When Rh on W's site in amorphous Ni55W45 (mean over sites) is calculated with PBEsol on r²SCAN geometries (remark: not checked against measurements; a learned potential made the glass; only 1 site gave a value; sites were chosen for an easy hop of the host's atom), the dopant–vacancy pair binding energy, adjacent W vacancy, positive if attractive is 0.06 eV and the jump barrier into an adjacent tungsten vacancy is 0.61 eV. We ran r²SCAN+rVV10 on a free-standing (-101) slab of monoclinic (P21/c) Hf₀.₅Zr₀.₅O₂ with 8 cation layers (alternating planes of hafnium and zirconium, uptake of 1 H₂O per 35 Å² cell on each face) (remark: not checked against measurements) and found that its layer-averaged bond length for cation layer 1 (layer 1 outermost, both faces averaged) is 2.094 Å, its layer-averaged bond length for cation layer 2 (layer 1 outermost, both faces averaged) is 2.134 Å, its layer-averaged bond length for cation layer 3 (layer 1 outermost, both faces averaged) is 2.135 Å and its layer-averaged bond length for cation layer 4 (layer 1 outermost, both faces averaged) is 2.134 Å. We ran rev-vdW-DF2 on hydrogen abstraction by the Si-terminated NiSi₂(111) surface (SiH₃N(C(CH₃)(NCH(CH₃)₂))(CH(CH₃)₂)* → SiH₂N(C(CH₃)(NCH(CH₃)₂))(CH(CH₃)₂)* + H*) and found that its silicon-hydrogen distance in the activated complex (bond being broken) is 1.82 Å, its modulus of the imaginary harmonic frequency of the transition structure on a rigid slab is 261 cm^-1, its net Bader charge of the adsorbate at the transition state is -1.40 e and its ZPE correction to the forward barrier is -0.05 eV. When a wurtzite-phase AlN(0001) layer between two iridium (111) contacts held at the same potential (monodomain ferroelectric 8 cation layers thick, fcc Ir constrained to its in-plane lattice, abrupt interfaces) is calculated with LDA on r²SCAN+rVV10 geometries (remark: the same calculation in HSE06 missed its lab check), the electron Schottky barrier height with polarization pointing away from the interface is 2.80 eV, the electron barrier Φe at the interface with positive bound polarization charge is 2.98 eV, the φBp at the interface where P points from the electrode into the film is 1.52 eV and the hole barrier height for polarization directed toward the interface is 1.34 eV. When tetragonal (P42/nmc) Hf₀.₅Zr₀.₅O₂ co-doped with 6.25 at.% Ga and 6.25 at.% Ta (cation basis) (no applied stress, one SQS realization with cell contents Hf₁₄Zr₁₄Ga₂Ta₂O₆₄) is calculated with r²SCAN+rVV10, the Q_Bader(Ga), mean is 2.00 e, the Q_Bader(Hf), mean is 2.73 e, the Q_Bader(Zr), mean is 2.69 e, the Q_Bader(Ta), mean is 3.04 e and the Q_Bader(O), mean is -1.34 e. When the step running along the [1-10] direction on the (110) facet of tungsten disilicide (C11b structure, unreconstructed, one layer high, from the vicinal (2 2 -1) surface with terraces 15.6 Å wide, lowest-energy edge termination in PBEsol at midway chemical potentials, whose least coordinated atom is Si with 5 neighbours, with 1 more Si atom per period than the crystal and its terraces would have, for the Si atom with 5 neighbours within 3.13 Å) is calculated with GGA-PBEsol, the atomic shift from the bulk-truncated position perpendicular to the vicinal plane (positive toward the vacuum) is -0.19 Å and the average bond length change relative to bulk is -1.6 %. When oxygen interstitial defect in a-In-Ga-O, In/Ga = 1/2 (peroxo species when q = 0, r(O–Ga) = 1.90, 2.05 Å and, for the partner atom, r(O′–Ga) = 1.97, 2.01 Å) is calculated with HISS (remark: a learned potential made the glass; not checked against measurements, and a related check on crystals missed; a single hole may be bound too weakly; one site in one model), the E_CBM - E(−/2−) is 2.47 eV and the E(−/2−) - E_VBM is 1.53 eV. We ran r²SCAN (VASP) on Ga on Si's site at the intrinsic stacking fault on (111) in SiC [F-43m] (charge -1) (remark: not checked against measurements; uncertain by about 0.01 eV from the potential step across the fault) and found that its dopant segregation energy at the site closest to the fault plane, taken from the side of the polar fault with the lower dopant energy, negative values meaning segregation is favored is 0.078 eV and its minimum segregation energy over sites near the planar fault, for the side of the polar fault on which the defect has the lower energy, negative if bound to the fault is -0.028 eV.